{"compound": "ZnSb2", "space_group": "P43212", "system": "(0 0 1) face, 10.5 Å film", "method": "HSE12s", "remark": "doubtful: it includes the strain energy of another functional's geometry", "surface energy γ [J/m2]": 0.29}
{"compound": "CrRh3", "space_group": "I4/mmm", "system": "(1 0 0) face, 3.7 Å film", "method": "r²SCAN", "remark": "doubtful: it includes the strain energy of another functional's geometry", "surface energy γ [J/m2]": 2.48}
{"compound": "FePt3Ga", "space_group": "C2/c", "system": "(001) surface, 8.7 Å film", "method": "HISS", "remark": "doubtful: it includes the strain energy of another functional's geometry", "surface energy γ [J/m2]": 1.51}
{"compound": "Au2Ag2SnBi", "space_group": "I4mm", "system": "(1 0 0) face, 4.1 Å film", "method": "SG4", "remark": "doubtful: it includes the strain energy of another functional's geometry", "surface energy γ [J/m2]": 0.84}